formula & system & functional & remark & potential energy (relative to the slab at rest and the projectile far away) [eV] \\
\hline
free monolayer of h-BN & one impact of a neutral 5 eV O atom, incident along the normal, on a line that passes 0.71 Å from B at the top and 0.73 Å from N at the top, slab at 0 K, at the moment of the greatest force on the projectile & RPBE on r2SCAN geometries & not checked against measurements; one trajectory, not a mean & 2.30 \\